Computed values

Al(C₂H₅)(ads) on Al₃Sc(111) with Al/Sc termination by r²SCAN+rVV10//rev-vdW-DF2 (remark: the same calculation in rev-vdW-DF2 missed its lab check) -> formation energy w.r.t. Al(s) + CH₄(g) + H₂(g) 0.85 eV
BN [F-43m], vacancy of B next to interstitial H, charge 0, C3v symmetry by HSE06 at r²SCAN's lattice -> H–N bond length at the defect 1.020 Å, H···N distance from the defect H atom to the nearest acceptor it points toward 2.015 Å
cyclopentadienyl transfer from adsorbed Al(CH₃CH(CH₂)CH₃)(Cp) to the Al/Ni-terminated NiAl(110) surface to leave adsorbed Al(CH₃CH(CH₂)CH₃) by rev-vdW-DF2 (remark: this method missed its lab check; the saddle is mainly another motion than the bond's breaking) -> activation energy from the adsorbed reactant 0.26 eV
gaseous SiF3(OAc)⁻, doublet, anion of: (acetato)trifluorosilane by ωB97X-D3(BJ) -> minimum Si–F distance between central atom and ligand 1.628 Å, longest Si(center)–F(ligand) distance 1.655 Å, minimum Si–O distance between central atom and ligand 1.717 Å, longest Si(center)–O(ligand) distance 1.806 Å, min ∠F-Si-F 93 deg, maximum F–Si–F valence angle 110 deg
TiO₂(110) (rutile, initially clean) following 1:2 O-to-Cl exchange of 3.5 O/nm², 1.15 nm² slab cell by r²SCAN+rVV10 (remark: sensitive to the slab's thickness) -> vacuum-level shift ΔE_vac from the unmodified surface, with the slab-interior potential as reference 1.08 eV
H₂ on Ru(0001) with 3.9 preadsorbed C₂H₅ per nm², slab cell with a surface area of 1.02 nm² by rev-vdW-DF2 (remark: an adsorbed state may be short-lived) -> net adsorbate charge (Bader partitioning of the electron density) -0.09 e, adsorption-induced work function change -0.07 eV, harmonic ν_max of the adsorbate 2162 1/cm
reaction Cu(dmap)2* → Cu(CH3N(CH3)CH2C(CH3)O)(dmap)* + H* on Al-terminated θ-CuAl2(001) precovered with 1.6 dmap per nm², 1.83 nm² cell, dmap: 1-dimethylamino-2-propoxide by harmonic transition-state theory on rev-vdW-DF2 (remark: this method missed its lab check on clean surfaces' barriers; the layer rearranges into a higher form than its reference, and a lower one may exist; may be too fast, as any rise to the separated fragments isn't counted) -> log10(k_f/s⁻¹) at 200 °C 1.8, log10(k_f/s⁻¹) at 300 °C 3.9, log10(k_f/s⁻¹) at 400 °C 5.3, common logarithm of the reaction probability per surface collision from the gas phase at 300 °C, layer blocking not included 0.0
Si, Tc in an interstitial position (Tcᵢ), charge 0, spin 1/2, about D2d symmetry, nucleus: Si with 4 Si at 2.35 to 2.36 Å, 4.52 Å from the atom with the most spin, mean of 8 alike by PBEsol on HSE06 geometries (remark: not a gapped ground state in this method; sensitive to the k-mesh; the isotropic part lacks core polarization) -> isotropic HFCC of ²⁹Si -13.2 MHz, ²⁹Si anisotropic hyperfine parameter b (with A∥ = a + 2b) -0.41 MHz
substitutional defect Sn_Se in an unsupported 2H-WSe₂ sheet one monolayer thick by r²SCAN+rVV10 (remark: a lower bound, as the guest's own compounds aren't counted; not checked against measurements) -> E_form (neutral, W-rich, α-Sn reservoir) 2.34 eV, E_form (neutral, Se-rich, α-Sn reservoir) 3.15 eV
In-Ga-O in the amorphous phase (In:Ga at. ratio 2:1), Ga atom (with a share of the trapped electrons; neighbours O at 1.86, 1.89 and 1.90 Å; nearest metal In at 2.64 Å; 2.92 Å from the defect) at an O vacancy holding one H (charge -1; as H on metal; the missing O was bonded to 2 In and 1 Ga; nearest metals In at 1.8 Å, In at 2.2 Å, Ga at 2.9 Å, Ga at 3.2 Å and Ga at 3.2 Å) by HSE06 ΔSCF on r²SCAN geometries (remark: not checked against measurements; a learned potential made the glass; it may ionize in a larger cell; metals trap two of the electrons, and in HSE06 such forms are almost never as stable as charge +1; without the cell's charged background, about 0.2 eV higher per unit of positive charge) -> Ga 2p core-level shift (CLS) from the mean Ga binding energy in the pristine film -0.72 eV
monoclinic ZrO₂(1̄11) with a bridging hydroxyl coverage of 4.5 OH/nm², reaction O-H* + HfCl4 → O-HfCl3* + HCl (first ligand exchange), in-plane supercell area 1.33 nm² by HSE06-D3(BJ)//r²SCAN+rVV10 (remark: r2SCAN+rVV10 missed its lab check on barriers; a more strongly bound state lies off this path) -> activation energy from the adsorbed state 0.96 eV
product complex of the vapor-phase ligand redistribution GaF₃ + SiH₂Cl₂ → GaHF₂ + SiHCl₂F, S = 0 by PBE0-D3(BJ)//ωB97X-D3(BJ) (remark: not checked against measurements) -> H_rel (298 K, separated reactants as zero) -121.3 kJ/mol